Calculated properties

Within binary-encounter-Bethe (BEB) theory on G0W0 levels//ωB97X-D3(BJ), gaseous AlF3(thf) (name: trifluoro(tetrahydrofuran)aluminium) (remark: this method missed its lab check) is found to have a total electron-impact ionization cross section at the peak of 16.9 Å².